* tetragonal Ge2SeSn2Te3 (I4/mmm): DFT-r2SCAN calculated band gap 0.00 eV
* monoclinic Hg2MgS3 (Cc), ε = +2.4% along [010], all other strain components zero: DFT-HSE06 calculated band gap 1.55 eV